Computed values

Q: What does DFT-r2SCAN give for HfPt2S4Se2 (space group P-3m1)?
A: The harmonic average of the effective mass of holes over crystal directions is 1.195 m₀.

Q: What does EV93 give for RbSr2O6At (space group R-3, no. 148) (remark: doubtful)?
A: The harmonic average of the effective mass of holes over crystal directions is 3.144 m₀.

Q: What does BLYP give for MoNi2Al (space group P4/mmm, no. 123)?
A: The E_form is -0.3 eV/atom.

Q: What does DFT-PBEsol give for KRhTe2 (space group P-3m1, no. 164)?
A: The harmonic average of the effective mass of holes over crystal directions is 0.594 m₀, the arithmetic mean of the Voigt and Reuss shear moduli is 25.43 GPa, the Young's modulus (Voigt–Reuss–Hill average) is 64.42 GPa, the elastic tensor component C11 is 97.06 GPa and the elastic tensor component C12 is 34.15 GPa.

Q: What does DFT-HSE06 give for Ti3TaAl2C2 (space group P3m1, no. 156)?
A: The E_form is -0.8 eV/atom.

Task: estimate the HSE06+D3 result for fluorite-type strontium chloride (remark: without LO-TO splitting).
Answer: highest-frequency Γ mode without LO–TO splitting 181 cm^-1

Q: What does optB88-vdW give for CaIrGaAl (space group R3m, no. 160)?
A: The E_form is -0.7 eV/atom.

Q: What does PET-OMat-S (machine-learned potential) give for MgTi2O4 (space group Fd-3m) (+2% biaxial strain in the (110) plane)?
A: The E(ε) − E(0) is 6.307 meV per atom and the half-trace of the in-plane stress tensor (compression negative) is 4.690 GPa.

Task: estimate the DFT-PBEsol result for NbRh4Al5 (space group P4/mmm, no. 123).
Answer: E_form -0.9 eV/atom

Q: What does DFT-r2SCAN give for Ta4Nb3 (space group I4/mmm, no. 139)?
A: The unit-cell parameter a is 3.307 angstrom, the c is 23.10 angstrom, the crystal density is 13.18 g/cc and the avg. NN distance rNN is 2.859 angstrom.

Task: estimate the DFT-r2SCAN result for HfTi2B6 (space group P6/mmm, no. 191) (in the HfZr2B6 lattice).
Answer: avg. NN distance rNN 2.037 angstrom and average nearest-neighbor distance at the 12-coordinate Ti site 2.531 angstrom

Q: What does DFT-r2SCAN give for In5AlAs6 (space group R3, no. 146)?
A: The electron effective mass is 0.04 m₀.